Computed values

Within DFT (r2SCAN), Sn on Al's site at the threading mixed (a+c) dislocation in AlN in P63mc (Burgers vector 1/3⟨11-23⟩, line along [0001], glide plane (1-100), lowest core structure found, one defect per 10.0 Å of line) is found to have a shortest interatomic distance from Sn in the bulk crystal (charge state +1) of 2.03 Å and a q_Löwdin(Sn), bulk, defect charge +1 of 1.47 e.
Within DFT (PBEsol), orthorhombic Rh2Si (rhodium silicide) in #62 (Co2Si prototype, b < a < c setting, [001] tensile loading, other stresses relaxed to zero) is found to have a true stress at 15% elongation of 12.8 GPa, a true stress at 17.5% elongation of 13.2 GPa, a true stress at 20% elongation of 13.4 GPa, a true stress at 22.5% elongation of 13.2 GPa and a true stress at 25% elongation of 12.7 GPa.
Zn_3 supported on the 0.25 ML (2×2) phase of hcp-bound O on Ru(0001) (no chemical reaction with the support) was studied in DFT (PBEsol) (remark: the same calculation in r2SCAN+rVV10 missed its lab check), where its relative energy of the upright or heaped isomer with respect to the flat-lying isomer equals 2.14 eV.
Te_Sb substitutional defect at a 90° Shockley partial with Sb core in cubic GaSb (gallium antimonide) in #216 (Burgers vector 1/6⟨112⟩, line along ⟨110⟩, glide plane (111), core structure: glide set, with the double-period reconstruction, one defect per 17.3 Å of line) was studied in DFT (r2SCAN) (remark: this method missed its lab check in Si; includes the potential of a charged line, which depends on the cell), where its segregation energy from the bulk (charge state +1) to the dislocation core (charge state -1), Fermi level at mid-gap, sign chosen so that positive means attraction equals 0.63 eV.
Within r2SCAN on r2SCAN+rVV10 geometries, intact adsorbed HI on bare (111)-oriented rhodium surface (areal coverage of 1.01 per square nanometer) (remark: at best metastable, as a reacted form is lower) is found to have a work function with the adsorbate present of 4.47 eV.
Within LAK with a full core hole on r2SCAN geometries, an O atom (neighbours Zn at 1.97 Å (which has 4 O), Zn at 2.05 Å (6 O), In at 2.08 Å (6 O), In at 2.09 Å (5 O)) in amorphous InGaZnO_x (In/Ga/Zn molar ratio 2/3/1) (no defects, quench #1, broadening = 1 eV, energy calibrated to expt. ZnO peak) (remark: such values missed their lab check; a learned potential made the glass) is found to have a leading-edge position of the O K-edge XAS at σ_abs = 0.25 Mb of 531.99 eV, an O K-edge absorption centroid position in the 528–548 eV window of 538.67 eV, an O K-edge XANES peak energy (peak 1 of 3) of 536.3 eV, a hν at the 2nd of 3 O K-edge absorption maxima of 538.9 eV and an O K-edge absorption peak energy (3rd of 3 peaks) of 546.4 eV.
Within rev-vdW-DF2, the reaction Si3H8* → SiH3SiH2SiH2* + H* on Ni-terminated δ-Ni2Si(100) (axes b < a < c) precovered with 5.7 CO per nm² (surface cell area 1.05 nm²) (remark: the layer rearranges into a higher form than its reference, and a lower one may exist) is found to have a Si–H distance in the transition state, breaking bond of 2.23 Å, a ν‡ (magnitude of the imaginary frequency, fixed slab) of 373 cm-1, a net charge on the adsorbate at the saddle point (Bader partitioning) of 0.07 e and a ZPE difference between transition state and initial state of -0.04 eV.
An ordered monolayer of the carboxylic acid C7H6O2 (R-COOH → RCOO* + ½ H2, R = phenyl) on bare Ta(110) (5.21 molecules per nm², 2 per cell) was studied in r2SCAN+rVV10 on rev-vdW-DF2 geometries (remark: this kind of calculation missed its lab check; such changes were mostly too negative; a carboxylate has bent over, and binds through its carbon too), where its work-function modification Δϕ due to the coating equals -1.42 eV.
Within RPBE on r2SCAN+rVV10 geometries, a shorted thin-film capacitor of wurtzite-structured Al0.67Sc0.33N(0001) with Ti-terminated TiN(111) as top and bottom electrodes (8 cation planes thick, ordered alloy with zigzag chains of the rarer cation, rock-salt TiN strained to fit the film, abrupt single-domain model, with Ru in place of the metal of the electrode's first plane at its top interface) (remark: not checked against measurements; the electrode is strained by up to 5.6%; an electrode reconstructed) is found to have a change in mean electron barrier of both interfaces on polarization reversal (Pup − P_down) of -0.42 eV and an energy difference between the two polarisation directions (upward minus downward) of -1.58 J/m^2.
Within r2SCAN+rVV10, the ligand transfer F* + BCl3 → Cl* + BFCl2, which hands Cl to a top Zr atom (originally bonded to 5 F and 3 O; already with 1 Cl in place of as many F) on surface-fluorinated monoclinic ZrO2(-111) (F coverage: 18.0 atoms/nm²) (1.33 nm² surface cell) (remark: not checked against measurements; a surface atom is also pulled from its site; the starting surface has a lower form; the surface is metastable, as it has a lower form) is found to have an energy change from the separated reactants to the products as adsorbed, desorption not included of -0.09 eV.
The recoil ejection of SiF from the surface of surface formed when 5.1 F atoms per nm² are added to clean Si(100) with p(2×2) dimer buckling (1.18 nm² cell, 0 K, one simulation of a 8.243 eV kick along the outward normal to the whole SiF unit, which is anchored by 3 Si-Si bonds and whose Si sits 1.51 Å below the top atom) was studied in r2SCAN molecular dynamics, where its net restoring force F acting on the recoiling SiF at 109.4 fs equals 0.61 eV/Å and its net restoring force F acting on the recoiling SiF at 135.55 fs equals 0.39 eV/Å.
diffusion of the pair of substitutional O and a vacancy on N sites along the Σ13 (510)[001] symmetric tilt grain boundary in rock-salt TiN was studied in DFT (PBEsol) (remark: not checked against measurements), where its E_segr vs the same defect in bulk TiN (<0 = bound) equals -0.54 eV.